Calculated properties

With r²SCAN, we obtain for mode I cleavage on (0001) in carborundum (SiC) (P6_3mc) (6H structure, cleavage across a 1.89 Å interplanar gap, exposing silicon on one face and carbon on the other) a number of broken bonds per unit area of 12.2 per nm² and a longitudinal elastic constant normal to the plane of 578 GPa. Calculations on mode I cleavage on (101) in stannic oxide (SnO2) (P4_2/mnm) (rutile-type, interlayer spacing 1.03 Å at the cleavage plane, O as the top layer of each surface) with r²SCAN yield a number of broken bonds per unit area of 14.6 per nm² and a longitudinal elastic constant normal to the plane of 381 GPa.